First-principles data

monoclinic zirconium dioxide, F_i-H_i associate, charge -1, spin 1/2, about C1 symmetry, nucleus: Zr with 7 O at 2.06 to 2.23 Å, 3.42 Å from the atom with the most spin by DD-PBE0 on HSE06 geometries (remark: hardly checked against measurements for such a metal; this charge is never the stable one; much of the isotropic part may be the PAW potential's error; the isotropic part is numerically unsure by about 3 MHz; the orbital term is left out, and may be large; the isotropic part lacks core polarization) -> ⁹¹Zr isotropic hyperfine coupling constant -4.27 MHz
HfZrO4 [Pc], interstitial O, polar orthorhombic phase, Hf and Zr in alternate (001) planes, charge +1, spin 1/2, about C1 symmetry, nucleus: Zr with 7 O at 2.03 to 2.28 Å, 4.57 Å from the atom with the most spin by r2SCAN on HSE06 geometries (remark: this charge is never the stable one; the isotropic part is numerically unsure by about 3 MHz; the isotropic part lacks core polarization; in a test radical the isotropic part was over 25% off the all-electron value) -> ⁹¹Zr isotropic hyperfine coupling constant -7.24 MHz